Computed values

## Ti<sub>2</sub>N (dititanium nitride) [P4<sub>2</sub>/mnm, tetragonal], interstitial iodine atom, most stable site, I next to 8 Ti and 3 N, host Ti/N displaced off the lattice sites, I taken from I2 gas
r²SCAN results
remark: not checked against measurements; the lowest interstitial has a host atom off its site, which may take a high barrier to reach; in the undisturbed crystal it would dissolve less, bind to vacancies more strongly and perhaps move faster; the small cell strains the interstitial, raising its energy
heat of solution without zero-point correction: 6.84 eV
heat of solution with zero-point correction: 6.87 eV

## WN (tungsten mononitride) [Pm-3m, cubic], substitutional tantalum on the tungsten site, rich limits set by the pure elements or spontaneous vacancies, ignoring other compounds
r²SCAN results
remark: not checked against measurements
defect formation energy of dissolved Ta, W-rich chemical potentials, bulk Ta reference: -1.09 eV
defect formation energy of dissolved Ta, N-rich chemical potentials, bulk Ta reference: -2.05 eV

## Mo atom inserted into amorphous MgAl<sub>2</sub>O<sub>4</sub>, charge +2, Fermi level at mid-gap, mean over cells' lowest sites
r²SCAN results
remark: not checked against measurements; a learned potential made the glass
solution energy relative to bulk Mo: 3.33 eV
solution energy referenced to the isolated Mo atom: -2.28 eV

## Al<sub>3</sub>Ni<sub>2</sub> [P-3m1, trigonal], substitutional scandium on the aluminum site, the lowest of the inequivalent sites
optB86b-vdW on r²SCAN geometries results
remark: not checked against measurements
heat of solution of scandium (references: bulk Sc and bulk Al): 0.62 eV

## HfC [Fm-3m], interstitial Si
optB86b-vdW on r²SCAN geometries results
remark: not checked against measurements
solution energy of Si relative to bulk Si: 5.73 eV

## Ge atom inserted into amorphous ZrO<sub>2</sub>, charge 0, mean over cells' lowest sites
r²SCAN results
remark: not checked against measurements; a learned potential made the glass; charge or spin leaves the guest in some cells
solution energy relative to bulk Ge: 2.44 eV
solution energy referenced to the isolated Ge atom: -1.44 eV

## Ag [Fm-3m], C trapped at a vacancy, C next to 6 Ag, including the vacancy's formation, C taken from diamond
PBEsol on rescaled r²SCAN geometries results
remark: not checked against measurements; a site further from the vacancy may bind it more
heat of solution without zero-point correction: 4.73 eV

## N<sub>5</sub>Ta<sub>4</sub> [I4/m, tetragonal], interstitial gold atom
r²SCAN results
remark: not checked against measurements; a lower, disordered structure isn't counted
solution energy of Au relative to bulk Au: 6.15 eV

## Sn atom inserted into amorphous LaAlO<sub>3</sub>, charge +3, Fermi level at mid-gap, mean over cells' lowest sites
r²SCAN+rVV10 on r²SCAN geometries results
remark: not checked against measurements; a learned potential made the glass
solution energy relative to bulk Sn: 1.50 eV
solution energy referenced to the isolated Sn atom: -1.89 eV

## VN [P-6m2], Si on V's site
r²SCAN results
remark: not checked against measurements
heat of solution of silicon (references: bulk Si and bulk V): 4.03 eV

## TaN [P-6m2], Bi on Ta's site, rich limits set by the pure elements or spontaneous vacancies, ignoring other compounds
RPBE on r²SCAN geometries results
remark: not checked against measurements
defect formation energy of dissolved Bi, Ta-rich chemical potentials, bulk Bi reference: 6.83 eV
defect formation energy of dissolved Bi, N-rich chemical potentials, bulk Bi reference: 4.94 eV

## AlMo<sub>3</sub> [Pm-3n, cubic], substitutional silicon on the aluminum site, rich limits set by the pure elements or spontaneous vacancies, ignoring other compounds
optB86b-vdW on r²SCAN geometries results
remark: not checked against measurements
defect formation energy of dissolved Si, Mo-rich chemical potentials, bulk Si reference: -1.23 eV
defect formation energy of dissolved Si, Al-rich chemical potentials, bulk Si reference: -0.32 eV

## NiAl (nickel monoaluminide) [Pm-3m, cubic], bound I–vacancy pair, with the vacancy on the Ni site,, I next to 8 Al and 6 Ni, including the vacancy's formation, I taken from I2 gas, removed Ni referred to the pure element
r²SCAN+rVV10 on rescaled r²SCAN geometries results
remark: not checked against measurements
heat of solution without zero-point correction: 6.63 eV
impurity solution energy after r2SCAN zero-point correction: 6.65 eV

## Re (rhenium) [P6<sub>3</sub>/mmc, hexagonal], substitutional gold atom
r²SCAN results
remark: not checked against measurements
solution energy of Au relative to bulk Au: 0.85 eV

## Au (gold) [Fm-3m, cubic], interstitial carbon atom, most stable site, C next to 4 Au, C taken from CH4 with release of H2
RPBE on rescaled r²SCAN geometries results
remark: the same calculation in r2SCAN missed its lab check on heats of solution
heat of solution without zero-point correction: 5.53 eV
impurity solution energy after r2SCAN zero-point correction: 4.98 eV

## glassy Hf<sub>2</sub>Si<sub>2</sub>O<sub>5</sub>N<sub>2</sub>, one H2 molecule, at one cell's lowest site, centred 2.54 Å from the nearest atom of the undisturbed glass, closest contact H to N 2.41 Å
r²SCAN on r²SCAN+rVV10 geometries results
remark: not checked against measurements; a learned potential made the glass
insertion energy (from the gas phase, negative when bound): 0.00 eV

## single Ga impurity atom in glassy SiOₓ with x = 1.75, charge +3, Fermi level at mid-gap, mean over cells' lowest sites
r²SCAN results
remark: not checked against measurements; the glass is a bond-switching model
solution energy relative to bulk Ga: 6.89 eV
solution energy referenced to the isolated Ga atom: 4.06 eV

## Hf (hafnium metal) [P6<sub>3</sub>/mmc, hexagonal], interstitial fluorine atom, most stable site, F next to 6 Hf, F taken from F2 gas
PBEsol on rescaled r²SCAN geometries results
remark: not checked against measurements
heat of solution without zero-point correction: -3.46 eV
impurity solution energy after r2SCAN zero-point correction: -3.45 eV

## Ni<sub>3</sub>Si (trinickel silicide) [Pm-3m, cubic], interstitial zinc atom
optB86b-vdW on r²SCAN geometries results
remark: not checked against measurements; it pushes an atom of Ni off its site
solution energy of Zn relative to bulk Zn: 3.54 eV

## interstitial Co atom in low-density a-SiO<sub>2</sub>, charge +2, Fermi level at mid-gap, mean over cells' lowest sites
HSE06 on r²SCAN geometries results
remark: not checked against measurements; the glass is a bond-switching model
solution energy referenced to the isolated Co atom: -0.65 eV

## ZrC (zirconium monocarbide) [Fm-3m, cubic], substitutional indium on the carbon site
optB86b-vdW on r²SCAN geometries results
remark: not checked against measurements
In impurity formation energy, referenced to bulk In and diamond: 5.57 eV

## TaC (tantalum monocarbide) [Fm-3m, cubic], bound Br–vacancy pair, with the vacancy on the C site,, Br next to 6 Ta and 12 C, including the vacancy's formation, Br taken from HBr with release of H2, removed C referred to the pure element
RPBE on rescaled r²SCAN geometries results
remark: not checked against measurements
heat of solution without zero-point correction: 6.26 eV
impurity solution energy after r2SCAN zero-point correction: 6.28 eV

## TiSi<sub>2</sub> (titanium disilicide) [Fddd, orthorhombic], bound I–vacancy pair, with the vacancy on the Ti site,, I next to 4 Ti and 10 Si, one Si atom moved from its own site to a site of Ti, including the vacancy's formation, I taken from I2 gas, removed Ti referred to the pure element
RPBE on rescaled r²SCAN geometries results
remark: not checked against measurements
heat of solution without zero-point correction: 6.41 eV
impurity solution energy after r2SCAN zero-point correction: 6.44 eV

## RuTi [Pm-3m, cubic], substitutional yttrium on the titanium site
r²SCAN results
remark: not checked against measurements
heat of solution of yttrium (references: bulk Y and bulk Ti): 1.95 eV